Sr$_{2}$RuBiO$_{6}$ (P4/mmm, #123) was studied in PBEsol, where its density of states N(E) averaged over approximately E$_{F}$ ± 0.2 eV equals 0.341 states/eV per atom, its spin polarization near E$_{F}$ equals -56.42 % and its max. atomic spin moment m$_{s}$ equals 1.410 μB.
Within HSE06@PBE, In$_{3}$GaAl$_{2}$N$_{6}$ (P3m1, #156) (biaxial ε$_{∥}$ = +1.2%, (11$\bar{2}$0) plane) is found to have a calculated smallest valence-to-conduction band gap at the same k-point of 1.486 eV.